Calculated properties

formula; space group; system; measured; method; remark; electron affinity [eV]
Mo4Se3STe4; -; sheet; -; DFT (PBEsol); doubtful; 4.31
sodium yttrium fluoride; R-3m, No. 166; (11-20) face, film thickness 3.8 Å; -; DFT (PBE); -; 1.50
Pb2ZrTiO6; Amm2; (010) surface, 12.0 Å film; -; DFT-LDA; -; 3.46
Ag3AsCa3P2; P-62m, No. 189; (10-10) face, film thickness 18.1 Å; -; DFT (PBEsol); -; 2.39
Ga8S4Se3Te; -; isolated sheet; -; HSE06@PBE; doubtful; 3.30
hexagonal sodium phosphide; P63/mmc, No. 194; (0001) face, film thickness 8.8 Å; -; r2SCAN meta-GGA; -; 1.78
mercury telluride; -; thin film exposing the (110) face, thickness ≈ 7 Å; -; DFT (PBEsol); -; 4.32
zinc sulfate; I-4, No. 82; (100) face, film thickness 5.0 Å; -; DFT (PBE); -; 3.94
silicon carbide; P-6m2, No. 187; isolated sheet, 2-layer stack; SiC (4H, P63mc): electron affinity 3.2 eV; PBE0@PBE; doubtful; 2.59
carbon; Fd-3m, No. 227; (111) face, slab thickness 6.2 Å, H-passivated; -; RPBE; -; 0.96
IIn2Sb; P63mc, No. 186; isolated sheet, 3-layer stack; -; PBE+D3(BJ); doubtful; 3.91
indium antimonide; -; (110) face, film thickness 11.7 Å; electron affinity 4.59 eV (single crystal, (110) face, photoelectric threshold minus gap); DFT (PBE); -; 4.02
Cl4Cr3InO4; -; isolated sheet; -; r2SCAN meta-GGA; doubtful; 4.62
Pd3S5Se; -; isolated sheet; -; HSE06 hybrid DFT; doubtful; 5.00
monoclinic GaInO3; -; (100) face, film thickness 19.4 Å; -; DFT (PBE); -; 5.03
SiO2; I-4; (110) surface, 12.5 Å film; SiO2 (phase not stated): electron affinity 0.9 eV; PBE0@PBE; -; 3.55
zirconium titanate; I-4m2, No. 119; (100) face, film thickness 7.8 Å; -; DFT (PBEsol); -; 3.92
AlN3Sc2; Cmc21, No. 36; (100) face, film thickness 10.6 Å; -; DFT (PBEsol); -; 1.84
CsVBr3; P63/mmc; (11-20) surface, 14.9 Å film; -; HSE06 hybrid DFT; not the ground state; 2.23
Sb2Se2Te; R3m, No. 160; isolated sheet, 2-layer stack; -; PBE+D3; doubtful; 4.21
gamma-lithium aluminate; -; (001) face, film thickness 9.4 Å; -; HSE06@PBE; -; 2.19
AlGaO3; R3c, No. 161; (11-20) face, film thickness 9.8 Å; -; LAK; -; 4.54
Mg4CdS5; R3m; (11-20) surface, 8.1 Å film; -; DFT (PBE); -; 3.55
HZO; Pmmn, No. 59; (010) face, film thickness 7.2 Å; -; HSE06@PBE; -; 1.62